Calculated properties

Cs<sub>2</sub>Cd<sub>3</sub>Te<sub>4</sub> [Ibam]; DD-RSH-CAM with spin-orbit coupling; calculated minimum direct energy gap less the fundamental gap with the dielectric-dependent range-separated hybrid DD-RSH-CAM: 0.00 eV